First-principles data

PtTe2/PtTeSe heterobilayer
functional: HSE06 with r²SCAN's spin-orbit shift
remark: unreliable, as it has next to no gap
theoretical bandgap of the bottom layer: 1.131 eV
theoretical bandgap of the top layer: 0.646 eV

amorphous SiO2/largely crystalline HfO2 with an oxide layer of Rb
functional: r2SCAN
remark: a learned potential made the glass
thickness increment Δt: 2.868 Å
ΔE per cation vs. crystalline oxide: -1.716 eV

cubic VN (100)/orthorhombic W2C (101) interface
functional: r²SCAN+rVV10
interfacial work of separation: 3.12 J/m2
shortest film–substrate distance: 1.96 Å
ΔΦ (film relative to the substrate): -0.90 eV

cubic InAs (110)/TiO2 (110) [P42/mnm] heterostructure
functional: r²SCAN+rVV10 with HSE06 band edges
valence band offset ΔE_v (positive if lower in the substrate): 1.92 eV
conduction band offset ΔE_c (positive if lower in the substrate): -1.16 eV

trigonal La2O3 (0001)/cubic NiAl (111) interface
functional: r²SCAN+rVV10
remark: carriers leaked into the film; this method missed its lab check
clamped-ion relative permittivity of the film in the thickness direction: 4.43

Pm-3n Nb3Au(111) on Fd-3m Bi2Ir2O7(111)
functional: r²SCAN+rVV10
interfacial work of separation: 3.99 J/m2
shortest film–substrate distance: 1.91 Å
ΔΦ (film relative to the substrate): -1.82 eV

MgS0.9375Se0.0625/Zn0.375Mg0.625S on GaAs(110)
functional: HSE06 + spin-orbit coupling
conduction band offset ΔE_c (positive if lower in the first layer): -0.289 eV
valence band offset ΔE_v (positive if lower in the second layer): -0.297 eV
theoretical bandgap of the first layer: 4.340 eV
theoretical bandgap of the second layer: 3.755 eV

I-43m Li3NbO4(110) on R-3m RbLaSe2(10-11)
functional: r²SCAN+rVV10 with HSE06 band edges
valence band offset ΔE_v (positive if lower in the substrate): -2.02 eV
conduction band offset ΔE_c (positive if lower in the substrate): 0.60 eV

interstitial chlorine at an abrupt SiO2/Si(001) interface, 1.69×10¹⁴/cm²
functional: r2SCAN
remark: another sort of site lies lower; a nearly equal site gives another shift; energies inside the insulator are largely the cost of charging the slab; an idealized interface; this method failed its lab check
interstitial site energy in the bulk-like region of Si, referenced to the main interfacial site: 1.66 eV
ΔE_site (O-substitutional, at interface, main interface site = 0): -1.11 eV
ΔE (main interface site → interfacial interstitial site): 0.00 eV
E(O site, bulk SiO2) − E(main interface site): -0.30 eV
E_rel of an interstitial in the SiO2 interior vs. the main interface site: 0.26 eV

amorphous SiO2/largely crystalline HfO2 with a layer of Sm oxide
functional: r2SCAN
remark: a learned potential made the glass
shift in threshold voltage: -0.612 V
thickness increment Δt: 2.815 Å
ΔE per cation vs. crystalline oxide: -0.197 eV

monoclinic BaBiO3 (111)/SiC (110) [F-43m] interface
functional: r²SCAN+rVV10
interfacial work of separation: 2.37 J/m2
shortest film–substrate distance: 1.63 Å
dipole-induced potential shift at the interface: -0.99 eV

amorphous SiO2/largely crystalline HfO2 with an oxide layer of 75% In and 25% Lu
functional: r2SCAN
remark: a learned potential made the glass
shift in threshold voltage: -0.205 V
thickness increment Δt: 2.389 Å
ΔE per cation vs. crystalline oxide: 0.345 eV

substitutional P on the Ge/Si site at the NiSi0.5Ge0.5(10-1)/Si0.5Ge0.5(111) interface, 1.88×10¹⁴/cm²
functional: HSE06
remark: an idealized interface; the same calculation in r2SCAN failed its lab check
electron barrier height: 0.54 eV
hole barrier height: 0.38 eV

TaSi2 on Si(111)
functional: r2SCAN
interface energy per unit area: 1.82 J/m2

zircon-type HfSiO4 (101)/fluorite-type NiSi2 (110) interface
functional: r²SCAN+rVV10
remark: this method missed its lab check
film's through-thickness static dielectric constant κ: 11.5

Lu3Si5/Si (111) Schottky junction, with interfacial S
functional: r2SCAN
interface energy per unit area: 0.02 J/m2

Al (001)/K-terminated KMgF3 (001) stack
functional: r²SCAN+rVV10
remark: the interface didn't stay intact
equilibrium interface separation d_eq: 2.59 Å

tetragonal MgSiAs2 (001)/cubic Ge (100) heterostructure, fit 2
functional: r²SCAN+rVV10
remark: this method missed its lab check
valence band offset ΔE_v (positive if lower in the substrate): -0.93 eV
conduction band offset ΔE_c (positive if lower in the substrate): 0.14 eV

P-3m1 SrMg2N2(0001) on Fm-3m LaN(100)
functional: r²SCAN+rVV10
interfacial work of separation: 0.99 J/m2
shortest film–substrate distance: 2.09 Å
dipole-induced potential shift at the interface: 0.06 eV

Fdd2 TiP2S6(110) on Cmc21 Ag2GeS3(100)
functional: r²SCAN+rVV10
interfacial work of separation: 0.18 J/m2
shortest film–substrate distance: 2.77 Å
dipole-induced potential shift at the interface: -0.15 eV

cubic CuBr (110)/cubic InP (110) interface
functional: r²SCAN+rVV10
interfacial work of separation: 1.00 J/m2
shortest cross-interface distance d_min: 2.18 Å
dipole-induced energy shift at the interface: 0.10 eV

Pnma LaYO3(100) on I41/a BaMoO4(001)
functional: r²SCAN+rVV10
interfacial work of separation: 0.92 J/m2
shortest film–substrate distance: 2.43 Å
dipole-induced potential shift at the interface: 0.04 eV

monoclinic HfTe3 (001)/cubic Ge (100) interface
functional: r²SCAN+rVV10
shortest film–substrate distance: 2.69 Å
dipole-induced potential shift at the interface: 0.25 eV

Pm-3n Mo3Ga(100) on Pmc21 AlGaN2(010) [wurtzite (10-10)]
functional: r²SCAN+rVV10
remark: this method failed a lab check: work of separation
interfacial work of separation: 2.94 J/m2

monoclinic Zn3Mo2O9 (10-2)/tetragonal Zr3GeO8 (001) heterostructure
functional: r²SCAN+rVV10 with HSE06 band edges
valence band offset ΔE_v (positive if lower in the substrate): 0.94 eV
conduction band offset ΔE_c (positive if lower in the substrate): -0.37 eV

cubic SiGe (110)/cubic Si (110) heterostructure
functional: HSE06
remark: not checked against measurements
valence band offset ΔE_v (positive if lower in the substrate): 0.45 eV
conduction band offset ΔE_c (positive if lower in the substrate): 0.34 eV
observed: the interface of Si with Si0.5Ge0.5: valence band offset = 360 meV (Si0.5Ge0.5's edge is the higher, film, strained, on unstrained Si (y = 0), error 60 meV, in situ x-ray photoemission), conduction band offset = 185 meV (Si0.5Ge0.5's edge is the higher, film, 298 K, strain-symmetrized superlattice, I-V transport)

P4/mbm Nb3B2(100) on Fm-3m CoSi2(111)
functional: r²SCAN+rVV10
interfacial work of separation: 4.42 J/m2
shortest film–substrate distance: 2.01 Å
ΔΦ (film relative to the substrate): -1.75 eV

crystalline Nb3YC4 on amorphous HfSiO4
functional: r2SCAN
remark: a learned potential made the glass
separated-electrode WF: 3.131 eV
unrelaxed interfacial separation energy per unit area: 1.306 J/m2

hexagonal Ru (10-10)/orthorhombic CoGe2 (201) interface
functional: r²SCAN+rVV10
interfacial work of separation: 3.81 J/m2
shortest film–substrate distance: 2.30 Å
ΔΦ (film relative to the substrate): 0.04 eV

P4/mmm TiAlN2(001) [rock salt (100)] on Pnma Ca2GeO4(101)
functional: r²SCAN+rVV10 with HSE06 band edges
remark: this method failed a lab check: a barrier's change between two metals on one substrate
E_c − E_F at the interface: 0.28 eV
E_F − E_v at the interface: 5.17 eV

a-P0.7Hf0.3O2.35 on 4H-SiC
functional: r²SCAN with hybrid band edges
remark: a learned potential made the glass; this method failed a lab check: barrier for electrons
ΔE_c (insulator relative to the semiconductor): 3.661 eV

Pt3Sn (111)/Y2Si2O7 (110) stack
functional: r²SCAN+rVV10 with HSE06 band edges
E_c − E_F at the interface: 3.34 eV